vdW-DF-cx gives the orthorhombic WTa(010) surface in No. 65 (6.9 Å film) a density of states within about 0.2 eV of the Fermi level of 0.898 states/eV per atom.
DFT-PBE gives the (010) facet of monoclinic silver(II,III) oxide (Ag$_{3}$O$_{4}$) in No. 14 (9.3 Å film) a density of states within about 0.2 eV of the Fermi level of 0.655 states/eV per atom.
RPBE predicts that orthorhombic platinum digermanide (PtGe$_{2}$) in No. 58 has a density of states within about 0.2 eV of the Fermi level of 0.345 states/eV per atom.
DFT-PBE gives the (11-20) surface of AuPdSn2 in P-3m1 (4.2 Å film) (remark: doubtful) a density of states within about 0.2 eV of the Fermi level of 0.387 states/eV per atom.
PBE+D4 predicts that the orthorhombic GaAu(001) surface in No. 62 (12.9 Å film) (remark: doubtful) has a density of states within about 0.2 eV of the Fermi level of 0.321 states/eV per atom.
DFT (LDA) gives L10 CuAu a density of states within about 0.2 eV of the Fermi level of 0.315 states/eV per atom and a mean Fermi velocity of 11.08 10⁵ m/s.
DFT-PBE gives W2MoSi6 in Fmmm (remark: doubtful) a density of states within about 0.2 eV of the Fermi level of 0.083 states/eV per atom.
DFT-PBEsol predicts that LaIrP in I41md has a density of states within about 0.2 eV of the Fermi level of 0.596 states/eV per atom.
DFT (LDA) gives a film with its surfaces parallel to the (100) planes of Mo$_{5}$Nb (about 8 Å thick ({111} on the underlying cubic axes), with Re for the outermost Mo) (remark: doubtful: the average over energy may be far from the value at the Fermi level itself, and can even change the other way) a density of states within about 0.2 eV of the Fermi level of 0.821 states/eV per atom.
DFT-r2SCAN predicts that the tetragonal Al$_{3}$NiRu(110) surface in No. 107 (6.5 Å film) has a density of states within about 0.2 eV of the Fermi level of 0.432 states/eV per atom.
RPBE gives YNi2B2C in I4/mmm a density of states within about 0.2 eV of the Fermi level of 0.498 states/eV per atom.
DFT-PBE gives a film with its surfaces parallel to the (110) planes of InMg (about 9 Å thick ({100} on the underlying cubic axes)) a density of states within about 0.2 eV of the Fermi level of 0.482 states/eV per atom.
DFT-PBEsol gives the rhombohedral Ti$_{2}$CN(10-10) surface in No. 166 (3.5 Å film) a density of states within about 0.2 eV of the Fermi level of 0.374 states/eV per atom.
rSCAN gives the (010) surface of Pt2GeSi in P21/m (7.4 Å film) a density of states within about 0.2 eV of the Fermi level of 0.388 states/eV per atom.
PBE+rVV10L gives a (100) film of TiMoSi2 (about 8 Å thick (on the ordered crystal's own axes), with Hf for the outermost Ti) a density of states within about 0.2 eV of the Fermi level of 0.616 states/eV per atom.
DFT-PBE predicts that the monoclinic PdCoGeSi(100) surface in No. 4 (14.1 Å film) has a density of states within about 0.2 eV of the Fermi level of 0.529 states/eV per atom.
DFT-PBEsol predicts that a film with its surfaces parallel to the (0001) planes of lead (Pb) (about 12 Å thick, with Na for the outermost Pb) (remark: doubtful) has a density of states within about 0.2 eV of the Fermi level of 0.571 states/eV per atom.
DFT-PBEsol gives a film with its surfaces parallel to the (010) planes of WTaSi$_{4}$ (about 8 Å thick ({001} on the underlying tetragonal axes)) (remark: doubtful) a density of states within about 0.2 eV of the Fermi level of 0.391 states/eV per atom.
DFT-PBEsol gives MnP-type NiSi in Pnma a density of states within about 0.2 eV of the Fermi level of 0.286 states/eV per atom.
DFT (LDA) gives the (001) surface of Ni3Sn2Sb2 in C2/m (15.1 Å film) a density of states within about 0.2 eV of the Fermi level of 0.448 states/eV per atom.
RPBE predicts that the orthorhombic NiFeB$_{2}$(100) surface in No. 31 (6.1 Å film) (remark: doubtful) has a density of states within about 0.2 eV of the Fermi level of 0.487 states/eV per atom.
DFT-r2SCAN predicts that hexagonal titanium nitride (TiN) in No. 194 has a density of states within about 0.2 eV of the Fermi level of 0.353 states/eV per atom and a mean Fermi velocity of 4.915 10⁵ m/s.
DFT-r2SCAN gives the cubic CdAg(110) surface in No. 221 (4.7 Å film) (remark: doubtful) a density of states within about 0.2 eV of the Fermi level of 0.467 states/eV per atom.
DFT-PBEsol predicts that the orthorhombic NbTa(010) surface in No. 65 (13.9 Å film) has a density of states within about 0.2 eV of the Fermi level of 1.349 states/eV per atom.